1. mitrofanovite Pt3Te4 (#166), Ir incorporated on the Pt sublattice (next to 3 Pt and 3 Te), doped with 8.33% iridium: MS-B86bl electronic DOS in a window of about ±0.4 eV centered on the Fermi energy 0.346 states/eV per atom